formula, space group, system, theory, calculated energy gap [eV]
CrFeCoSi, F-43m, -, DFT (LDA), 0.00
Ba3BPO7, P63mc, [0001] axis strained uniaxially by -1.5%, DFT (r2SCAN), 3.90